First-principles data

CoZrBC, (100)-oriented film, roughly 10 angstroms thick, using the ordered phase's crystallographic axes, outermost cobalt atoms replaced by manganese by r²SCAN => DOS near E$_{F}$ (about ±0.2 eV) 0.422 states/eV per atom, spin polarisation in the vicinity of the Fermi level -28.89 %, maximum site-projected spin moment 3.492 μ_B
Nb$_{2}$Ti$_{3}$C$_{4}$ (001) [#12], slab thickness = 6.5 Å by r²SCAN => DOS near E$_{F}$ (about ±0.2 eV) 0.744 states/eV per atom
TbCuGe [P63mc], (11-20) surface, 4.2 Å film by PBEsol => DOS near E$_{F}$ (about ±0.2 eV) 2.764 states/eV per atom, spin polarisation in the vicinity of the Fermi level -93.23 %, maximum site-projected spin moment 5.824 μ_B
VW4Si3 [I4/mcm], (101) surface, 10.7 Å film by HSE06 => DOS near E$_{F}$ (about ±0.2 eV) 0.498 states/eV per atom
Al$_{6}$Cu$_{2}$CoRh (11$\bar{2}$0) [#156], slab thickness = 4.1 Å by r²SCAN (remark: doubtful) => DOS near E$_{F}$ (about ±0.2 eV) 0.565 states/eV per atom
Ir$_{2}$Si (010) [#62], slab thickness = 4.0 Å by r2SCAN+SOC => DOS near E$_{F}$ (about ±0.2 eV) 0.954 states/eV per atom
ZnCu$_{2}$Sr$_{2}$ (100) [#71], slab thickness = 4.2 Å by PBEsol (remark: doubtful) => DOS near E$_{F}$ (about ±0.2 eV) 0.537 states/eV per atom
NiCrSrP$_{2}$ (100) [#119], slab thickness = 11.4 Å by r²SCAN => DOS near E$_{F}$ (about ±0.2 eV) 0.344 states/eV per atom, spin polarisation in the vicinity of the Fermi level 39.25 %, maximum site-projected spin moment 2.994 μ_B
BiCuO$_{3}$, (100)-oriented film, around 10 Å in thickness, indices relative to the ordered structure's axes by r²SCAN => DOS near E$_{F}$ (about ±0.2 eV) 0.448 states/eV per atom
Al$_{3}$Rh$_{2}$Mn (101) [#123], slab thickness = 11.2 Å by HSE06 => DOS near E$_{F}$ (about ±0.2 eV) 0.256 states/eV per atom, spin polarisation in the vicinity of the Fermi level 11.39 %, maximum site-projected spin moment 3.780 μ_B
AlPt$_{4}$Sc$_{2}$Ge (010) [#38], slab thickness = 8.8 Å by PBEsol => DOS near E$_{F}$ (about ±0.2 eV) 0.426 states/eV per atom
InZnPd$_{4}$Sc$_{2}$ (10$\bar{1}$0) [#166], slab thickness = 3.9 Å by r²SCAN => DOS near E$_{F}$ (about ±0.2 eV) 0.538 states/eV per atom
Al$_{2}$Sc$_{2}$La (100) [#127], slab thickness = 12.8 Å by GAM => DOS near E$_{F}$ (about ±0.2 eV) 1.226 states/eV per atom
AlCu$_{2}$Ta (110) [#99], slab thickness = 4.0 Å by PBEsol => DOS near E$_{F}$ (about ±0.2 eV) 0.738 states/eV per atom
PtTi$_{2}$Si$_{2}$ (100) [#127], slab thickness = 6.2 Å by PBEsol => DOS near E$_{F}$ (about ±0.2 eV) 0.779 states/eV per atom
Rh$_{2}$Ir$_{7}$ [#162] by LDA => DOS near E$_{F}$ (about ±0.2 eV) 1.037 states/eV per atom
PtMoVTi [#216] by MS0 => DOS near E$_{F}$ (about ±0.2 eV) 1.046 states/eV per atom, Fermi velocity averaged over the Fermi surface 2.529 10⁵ m/s
Au$_{3}$Zr [#59] by HSE06 => DOS near E$_{F}$ (about ±0.2 eV) 0.390 states/eV per atom
GaZn$_{2}$Hf$_{2}$ [#65] by rev-vdW-DF2 => DOS near E$_{F}$ (about ±0.2 eV) 0.456 states/eV per atom
Ni$_{8}$Pt (110) [#139], slab thickness = 10.6 Å by PBEsol => DOS near E$_{F}$ (about ±0.2 eV) 1.628 states/eV per atom, spin polarisation in the vicinity of the Fermi level -75.63 %, maximum site-projected spin moment 0.764 μ_B
Zn$_{3}$WZr$_{4}$ (110) [#123], slab thickness = 4.7 Å by HSE06 => DOS near E$_{F}$ (about ±0.2 eV) 0.718 states/eV per atom
TaHfCN [#166] by r²SCAN => DOS near E$_{F}$ (about ±0.2 eV) 0.275 states/eV per atom
BiAg$_{5}$Mg$_{4}$ [#123] by HISS => DOS near E$_{F}$ (about ±0.2 eV) 0.293 states/eV per atom
ZnSnSbBi [R3m], (11-20) surface, 9.1 Å film by r²SCAN => DOS near E$_{F}$ (about ±0.2 eV) 0.091 states/eV per atom